DFT results

| compound | space group | system | functional | remark | elastic Debye temperature θD [K] |
|---|---|---|---|---|---|
| SnSi7 | Amm2 | on the lattice of GeSi7 | GFN1-xTB (tight binding) | - | 424.3 |
| In4NPAs2 | Pm | - | GGA-PBE | doubtful | 258.6 |